DFT results

compound; method; remark; energy of the substitutional H above the most stable state of H there [eV]; energy of the interstitial H above the most stable state of H there [eV]
intergranular diffusion of H along the Σ5 (210)[001] symmetrical tilt boundary in fcc Al; r²SCAN; this method missed its lab check; 0.23; 0.00